Calculated properties

r2SCAN with HSE06 band edges gives As_Zn in chalcopyrite ZnSiAs2 [I-42d] (defect formation energy minimized over growth conditions) a formation energy E_f of the defect with charge +3 for a Fermi level at the top of the valence band of 1.16 eV, a formation energy E_f of the defect with charge +2 for a Fermi level at the top of the valence band of 0.90 eV, a formation energy E_f of the defect with charge +1 for a Fermi level at the top of the valence band of 1.08 eV, a formation energy E_f of the defect with charge 0 for a Fermi level at the top of the valence band of 2.20 eV, a formation energy E_f of the defect with charge -1 for a Fermi level at the top of the valence band of 3.49 eV and a formation energy E_f of the defect with charge -2 for a Fermi level at the top of the valence band of 5.27 eV.
r2SCAN with HSE06 band edges predicts that B_C in alpha-Mg2C3 (2a position (0, 0, 0), optimal growth conditions for forming this defect) (remark: further charges may be stable) has a formation energy E_f of the defect with charge +1 for a Fermi level at the top of the valence band of 1.41 eV, a formation energy E_f of the defect with charge 0 for a Fermi level at the top of the valence band of 0.81 eV and a formation energy E_f of the defect with charge -1 for a Fermi level at the top of the valence band of 1.62 eV.